## rhombohedral K₄ZnBi₂ (R-3m, no. 166)
DFT-HSE06 results
computed energy gap: 1.01 eV

## trigonal NaZn₃ScO₅ (P3m1, no. 156)
DFT-HSE06 results
net spin moment: 0.00 μ_B/atom

## UO2F2 (R-3m)
DFT-r2SCAN results
formation energy from the elements: -3.47 eV per atom
expt.: formation enthalpy = -1653.5 kJ/mol (single crystal, 298.15 K, solution calorimetry)

## 2H-MoSe₂ (P6₃/mmc, no. 194)
r2SCAN+D4 results
net spin moment: 0.00 μ_B/atom

## orthorhombic SrPr₄Pt₅ (Cmcm, no. 63)
r2SCAN+rVV10 results
remark: 4f moments left out
net spin moment: 0.00 μ_B/atom

## orthorhombic InAlS₃ (Cmc2₁, no. 36)
r2SCAN+rVV10 results
electron effective mass averaged in the layer plane: 0.39 m_0

## tetragonal LiPbO(OH) (P4/nmm, no. 129)
DFT-r2SCAN results
largest principal effective mass of holes: 45.34 m_0
vertical energy spacing from the valence band edge to the next band below: 0.36 eV
minimum energy separation to the next conduction band for states near the CBM: 0.10 eV
smallest energy separation to the next band among states near the valence band maximum: 0.04 eV
r2SCAN hole effective mass averaged in the layer plane: 0.49 m_0

## layered LiRhO2 (R-3m), temperature: 300
Boltzmann equation in PET-MAD, on a structure that the potential relaxed and DFT didn't results
proportion of lattice thermal conductivity due to interband phonon tunnelling at 300 K (Boltzmann transport, machine-learned interatomic potential): 6 %
4ph share of the total scattering rate of heat-carrying phonons at 300 K (phonon BTE with an ML potential): 31 %
κ-weighted median phonon MFP (MLIP, BTE, 300 K): 7.1 nm